Y2Zn6Ge3(10-10) surface (#189), film thickness 6.5 Å; r²SCAN; average nearest-neighbour interatomic distance 2.594 Å; extent of the slab's atomic coordinates along the surface normal 5.067 Å; closest atom–atom distance 2.460 Å
Co3Cu3Ni2 (#10); rev-vdW-DF2; DOS within ~0.4 eV of EF 1.166 states/eV per atom; degree of spin polarisation around EF -64.39 %; maximum site-projected spin moment 1.619 Bohr magnetons
PtCu8 (#139), neutral N at an interstitial site (N_{i}), 27-atom supercell; GGA-PBEsol; DOS within ~0.4 eV of EF 0.329 states/eV per atom
M-type LuTaO4 (#15); PBE0; computed largest spacing between adjacent energy levels near the Fermi level 6.513 eV; computed E_LUMO − E_HOMO 6.513 eV
TaNb2Mo8 (#12); MACE-MPA-0 (machine-learned potential); maximum phonon frequency at Γ (simulation cell) 255.0 cm^-1
Sr2Ca3LaTe6 (#12); r²SCAN; DOS within ~0.4 eV of EF 0.294 states/eV per atom
Ir2PtCuAl8 (P422), Fe substituting for Cu, 1 in 4; r²SCAN (remark: doubtful: the cells may differ in a second way, such as a distortion that only some of them made, so their differences needn't come from the stated change); lattice parameter along the a axis 6.014 Å; lattice parameter c 5.401 Å; average bond length at the dopant site (10 nearest neighbors) 2.524 Å; volumetric strain based on volume per atom 4.720 %
Ni2SiO4 spinel, Nb substitutional on Si (Nb_{Si}), 1 in every 4 substituted; HSE; computed largest spacing between adjacent energy levels near the Fermi level 3.098 eV; computed E_LUMO − E_HOMO 0.972 eV; total magnetic moment per cell 15 Bohr magnetons; maximum site-projected spin moment 1.738 Bohr magnetons
La3Cu (Imm2), (100) surface, 9.0 Å film; GGA-PBEsol; DOS within ~0.2 eV of EF 1.293 states/eV per atom
Rb2NaRhCl6(10-10) surface (#164), film thickness 18.0 Å; HSE; computed minimum direct band gap 3.647 eV
Ba4Pd3Cu (Pmm2), Li substituting for Pd (site 1 of 3), 1 in 12; HSE; DOS within ~0.4 eV of EF 0.452 states/eV per atom
beta-Al2TiO5 (#63), Pd substitutional on Ti (Pd_{Ti}), 1 in every 6 substituted; HSE; computed largest spacing between adjacent energy levels near the Fermi level 3.161 eV; computed E_LUMO − E_HOMO 3.161 eV
Ca2NbN3 (#15); r²SCAN; average distance between Ca and its 5 nearest neighbours 2.418 Å
Au2AgZn (R-3m), (11-20) surface, 5.8 Å film; GGA-PBEsol; surface energy γ 1.12 J/m²
Mo4Cr5 (I4/mmm), neutral Cr vacancy (8-fold site), 27-atom cell, Mo-rich; LDA (remark: doubtful: it includes the strain energy of another functional's geometry); formation energy E_f 3.21 eV
SrCrF5 (#15), neutral F vacancy (V_{F}) (site 1 of 3), 28-atom supercell; r²SCANh; computed E_LUMO − E_HOMO 1.445 eV; total magnetic moment per cell 13 Bohr magnetons; maximum site-projected spin moment 2.789 Bohr magnetons
HgGa4As4S (#8), neutral As vacancy (V_{As}) (site 4 of 4), 30-atom supercell, elemental reference states; PBEsol+D3(BJ) (remark: doubtful: it includes the strain energy of another functional's geometry); formation energy E_f 3.50 eV
Fe5Co4Si3 (#44); r²SCAN; bulk modulus 241 GPa
Co5Pd(110) surface (#123), film thickness 7.2 Å; MS-B86bl; net spin moment 1.59 Bohr magnetons per atom
Zr3TeSe2 (#155); PET-OMAD-S (machine-learned potential); formation energy from the elements -1.27 eV/atom
ZrIrP (#189); GGA-PBEsol (remark: without LO-TO splitting); highest-frequency Γ mode without LO–TO splitting 373 cm^-1
Lu2Te3 (Fddd), neutral H interstitial, 40-atom cell, Te-rich; r²SCAN+D3(BJ) (remark: doubtful: it includes the strain energy of another functional's geometry); formation energy E_f 1.56 eV
C15 NdPt2, Y substitutional on Nd (Y_{Nd}), 1 in every 8 substituted; GGA-PBEsol; substitution energy -0.20 eV
Sr3Ca3HfO8 (#12); r²SCAN; electron band mass 0.68 mₑ
CsNaMg2Sb2 (#99), neutral Na vacancy (V_{Na}), 24-atom supercell, elemental reference states; r²SCAN+D3(BJ)-ATM; formation energy E_f 1.56 eV
La3RhAl3Sn2 (#157); SOGGA; DOS within ~0.4 eV of EF 0.495 states/eV per atom
Pb4SnTe5(001) surface (#139), film thickness 16.0 Å; HSE; computed minimum direct band gap 0.948 eV [expt.: Pb0.8Sn0.2Te (alloy, Fm-3m): band gap = 0.21 eV (300 K, p-type, electrolyte contact, near-surface region, capacitance-voltage extrapolation)]
Ru2Pt5AgAl7 (Cm); r²SCAN+SOC (remark: doubtful: the cells may differ in a second way, such as a distortion that only some of them made, so their differences needn't come from the stated change); DOS within ~0.4 eV of EF 0.567 states/eV per atom
Au5BiS4 (P-1), (100) surface, 12.1 Å film; HSE; computed minimum direct band gap 1.236 eV
GeCu2O4 (#70), Mo substitutional on Ge (Mo_{Ge}), 1 in every 4 substituted; HSE (remark: doubtful: it includes the strain energy of another functional's geometry); substitution energy 0.89 eV
La4IrPdTe2 (#10), neutral C at an interstitial site (C_{i}), 32-atom supercell; GGA-PBEsol; DOS within ~0.4 eV of EF 0.563 states/eV per atom
V6Mo (#148); HSE; DOS within ~0.2 eV of EF 1.013 states/eV per atom